NH2/NH-terminated β-Si3N4(0001) with 6.0 NH2 nm⁻² and 6.0 NH nm⁻², V atom (in C6H14O3V; bonded to 3 O, and to N of the surface) of the adsorbed product of the step N-H* + VO(OiPr)3 → N-VO(OiPr)2* + iPrOH, adsorbate coverage of 0.67 per nm² by PBEsol ΔSCF on r2SCAN+rVV10 geometries (remark: not checked against measurements; the product may have lower forms; less sure, as electrons probably drifted into a level that the hole pulls down; less sure for a transition metal in a compound) → core-level V 2p3/2 binding-energy shift (relative to V bonded to 4 O in gaseous VO(OiPr)3) -1.95 eV